DFT results

* GaBAsSb (I212121): HSE Γ-point frequency of the computational cell's topmost phonon branch 592.5 cm^-1
* TaNb3B2C2 (Cm): PET-OMat-S (machine-learned potential) (remark: doubtful: the cell and its end members may not have kept one structure) energy of mixing ΔE_mix (reference states: TaNb3B4 and TaNb3C4, both in space group Cm) 356.8 meV per atom